Simulation summary

ThPtSi3 (I4mm)
functional: r2SCAN
ρ: 9.53 g/cm3
energy above the convex hull of competing phases: 70 meV/atom
cohesive energy E_c: 5.90 eV per atom
density of states at the Fermi energy: 0.30 per eV per atom

Pa4TiMo intermetallic (P6/mmm)
functional: PBEsol
ρ: 14.61 g/cm3
energy above the convex hull of competing phases: 48 meV/atom
density of states at the Fermi energy: 0.99 per eV per atom

BiNOF6 (R3)
functional: r2SCAN+rVV10
ρ: 4.80 g/cm3
energy above the convex hull of competing phases: -16 meV/atom
cohesive energy E_c: 3.29 eV per atom

Mg2SnS2Cl4 (P-3m1)
functional: r2SCAN+rVV10
ρ: 3.05 g/cm3
energy above the convex hull of competing phases: 2 meV/atom
cohesive energy E_c: 3.71 eV per atom

NaAu2Tl intermetallic (P63/mmc)
functional: r2SCAN
ρ: 11.50 g/cm3
energy above the convex hull of competing phases: 94 meV/atom
cohesive energy E_c: 2.70 eV per atom
density of states at the Fermi energy: 0.32 per eV per atom

2H Cu3Al martensite
functional: r2SCAN
ρ: 7.50 g/cm3
energy above the convex hull of competing phases: -2 meV/atom
cohesive energy E_c: 4.02 eV per atom
density of states at the Fermi energy: 0.32 per eV per atom

MgTiVB2N2 (R3m)
functional: r2SCAN
ρ: 4.59 g/cm3
energy above the convex hull of competing phases: 140 meV/atom
cohesive energy E_c: 5.83 eV per atom
density of states at the Fermi energy: 0.30 per eV per atom

BaAg3AlSi (barium silver aluminum silicide) (P-6m2)
functional: PBEsol
ρ: 6.90 g/cm3
energy above the convex hull of competing phases: 138 meV/atom
density of states at the Fermi energy: 0.50 per eV per atom